Computed values

compound & space group & system & functional & remark & result \\
\hline
C & Fd-3m & N on C's site next to N on C's site, charge 0 & r2SCAN & such values missed their lab check & initial-state C 1s core-level binding-energy shift relative to the perfect crystal, averaged over 6 atoms 2.0 Å from the defect center 0.67 eV; initial-state C 1s core-level binding-energy shift relative to the perfect crystal, averaged over 2 atoms 2.6 Å from the defect center 0.11 eV; initial-state C 1s core-level binding-energy shift relative to the perfect crystal, averaged over 6 atoms 3.2 Å from the defect center -0.21 eV \\
CH$_{3}$CCH adsorbed on the Rh (211) facet & - & - & rev-vdW-DF2 & this method missed its lab check on binding energies & harmonic ΔG$_{ads}$ at 200 °C, 10 Pa -1.78 eV; harmonic ΔG$_{ads}$ at 300 °C, 10 Pa -1.51 eV; harmonic ΔG$_{ads}$ at 400 °C, 10 Pa -1.24 eV \\
CH$_{4}$/β-Mo$_{2}$N(001) adsorption system, bare surface & - & coverage 0.69 × 10¹⁴ cm⁻², molecular state & r2SCAN+rVV10 & the surface is metastable, as it has a lower form & minimum C-Mo distance between adsorbate C and surface Mo 2.86 Å; largest change in C–H bond distance upon adsorption 0.012 Å \\
SiO$_{2}$(101) surface in the α-cristobalite phase with a silanol number of 4.9 OH/nm² (single silanols) & - & etch step (*O)2HfF2 + H2O(g) → (*O)HfF2(OH) + *OH (H2O breaking the Hf-O back bond; once the site has reacted with 1 HF; Hf in place of the reacting Si atom; the site also has a dative bond to *OH), cell area 1.63 nm² & HSE06-D3(BJ)//r2SCAN+rVV10 & not checked against measurements; other bonds change too & reaction energy from separated reactants to product at the most favorable site found -0.16 eV \\
the gas-phase dissociative ionization e⁻ + MnO2Cl → MnO2⁺ + Cl + 2 e⁻ & - & - & ωB97M-V//ωB97X-D3(BJ) & not checked against measurements; the double hybrid and the other functionals disagree; a ground state's spin is unsure & thermodynamic threshold energy at 0 K 13.41 eV \\
pair of neutral Ar and Pt atoms in vacuum & - & stationary Pt atom bombarded by Ar at the stated lab energy, classical treatment, repulsive wall only, lowest state found & scalar-relativistic r2SCAN & not checked against measurements & nuclear contribution to the stopping cross section at 120 eV 142 eV Å²; nuclear contribution to the stopping cross section at 361 eV 271 eV Å²; nuclear contribution to the stopping cross section at 1205 eV 500 eV Å²; nuclear contribution to the stopping cross section at 3614 eV 776 eV Å² \\
Si dangling bond (Si_3≡Si•) with added Cl near the Al$_{2}$O$_{3}$/Si(001) interface & - & at a depth of 0.9 Å in Si, measured from interface 1 between its upper (001) face and Al$_{2}$O$_{3}$ & HSE06 & one site in one model; the site was built around H, so may be tight; a lower structure may be missing; not checked against measurements & binding energy E$_{b}$ referenced to an isolated Cl atom, positive for a bound state, with the defect charge unchanged at -1 1.64 eV \\
gaseous Ir(MeCp) & - & name: (methylcyclopentadienyl)iridium & B2GP-PLYP-D3(BJ)//ωB97X-D3(BJ) & the singlet is spin-contaminated, so the true gap is probably about twice this & singlet energy relative to the triplet (without ZPE) 0.26 eV \\
CuNiSb$_{2}$ & P$\bar{3}$m1 & r2SCAN-relaxed structure & r2SCAN & - & v$_{F}$ (Fermi-surface average) 9.19 ×10⁵ m/s \\
the gas-phase reaction InEt3 → InHEt2 + C2H4 & - & - & CCSD(T)//PBE0-D3(BJ) & not checked against measurements & 298 K reaction enthalpy 97.3 kJ mol⁻¹ \\
gas-phase reaction Al(CH3CH(CH2)CH3)2I → AlI + CH3CH(CH3)CH2CH2CH(CH3)CH3 & - & - & r2SCAN-D4//PBE0-D3(BJ) & not checked against measurements & ΔH$_{r}$(T = 298 K) 112.0 kJ mol⁻¹ \\
clean monoclinic HfO$_{2}$($\bar{1}$11) slab & - & surface Hf atom (bonded to 6 O and H, and to C of the adsorbate; 1.5 Å below the adsorbate-free surface's top heavy atom) beside intact adsorbed Hf(NEtMe)4, surface coverage 0.76 nm⁻² & r2SCAN ΔSCF on r2SCAN+rVV10 geometries & its lab check passed, but had no case like this; less sure for a transition metal in a compound & Hf 4f7/2 BE shift from the substrate signal -0.03 eV; initial-state component of the Hf 4f7/2 binding energy shift with respect to the substrate line 0.00 eV; Hf 4f7/2 XPS shift due to final-state effects, measured from the substrate's own peak -0.03 eV \\
reaction Ru(Me-amd)2(CO)2* → Ru(Me-amd)(CO)2* + Me-amd* on Ru(0001) precovered with 10.1 H per nm² & - & 1.59 nm² cell, Me-amd: N,N'-dimethylacetamidinate & rev-vdW-DF2 & this method missed its lab check on clean surfaces' barriers; the search may have missed a lower arrangement of the layer; DFT didn't follow the whole path; the clean surface's value is doubtful & ΔΔE_TS (covered − clean, each vs. gas phase) 0.75 eV \\
Ni/Si-terminated NiSi(111): SiIOC(CH$_{3}$)(CHC(CH$_{3}$)(O))* -> acac* + SiI* & - & acac: acetylacetonate & r2SCAN+rVV10//rev-vdW-DF2 & not checked against measurements & reaction energy relative to isolated adsorbed species, without coadsorbate interactions -0.76 eV \\
W & Im$\bar{3}$m & sulfur at a substitutional site & r2SCAN & - & Ω$_{rel}$ (supercell size: 216 sites) -1.0 Å³; separation between the defect atom and its nearest W neighbour 2.48 Å; displacement of the S defect atom from its site center 0.48 Å; Bader charge of the S defect atom -0.99 e \\
zinc-blende BN & - & arsenic incorporated on the nitrogen sublattice, charge state q = 0 & HSE06 (partly with r2SCAN force constants) + T-matrix and Boltzmann transport & the same calculation in r2SCAN missed its lab check & defect density required to reduce the lattice thermal conductivity by 10% at 300 K 2.7e+18 cm⁻³; defect density required to reduce the lattice thermal conductivity by 50% at 300 K 5.5e+19 cm⁻³ \\